First-principles data

r²SCAN predicts that SrHOI [C2/m] (on the lattice of SrHOBr) has a mean distance to the nearest neighbour of 1.822 Å and a mean distance from the I site to its 2 nearest neighbours of 2.925 Å.

PBEsol predicts that FeRhPt [I4mm] (+2.4% shear strain between [001] and [100]) (remark: not the ground state) has a mean distance to the nearest neighbour of 2.559 Å, a shortest distance from Pt to its first shell of neighbours of 2.602 Å and a longest distance from Pt to its first shell of neighbours of 2.791 Å.

PBEsol predicts that CuCr2Te4 [Fd-3m] (spins up-up-down-down) has a mean distance to the nearest neighbour of 2.560 Å.

r²SCAN predicts that AlGeNO2 [Imma] (on the lattice of ScGeNO2) has a mean distance to the nearest neighbour of 1.975 Å and a mean distance from the Al site to its 5 nearest neighbours of 2.053 Å.